compound & symmetry & case & method & remark & maximum spin magnetic moment on a single atom [Bohr magnetons] \\
\hline
CsAgTeS3 & P2_1/c & Ag-site Cd, 1 of 4 replaced & TASK & - & 0.109 \\
Ca2MnBr6 & C2/m & two-dimensional structure, 1 monolayer & LDA+U & - & 4.603 \\
(010)-oriented MnZnF4 surface & P2_1/c & film 7.2 angstroms in thickness & SOGGA & not the ground state & 4.567 \\
Ta4Mo & - & slab model of the (001) surface, around 8 Å thick, {100} surface in the parent cubic setting, substitutional Zr on the outermost Ta sites & LDA & doubtful: a missing or small moment may come from starting with too little spin, or none & 0.001 \\